DFT results

Hf6CO(0001) surface [P-31c, #163] / r2SCAN+rVV10 / surface energy σ 2.2 J/m²
Ag5Ga [C2/m], (010) surface / r2SCAN+rVV10 / surface energy σ 1.3 J/m²
As2TeSe6(100) surface [C2/m, #12] / r2SCAN+D4 / surface energy σ 0.2 J/m²
Co4Rh intermetallic [I4/m, #87], (310)-oriented surface / DFT (r2SCAN) / surface energy σ 2.3 J/m²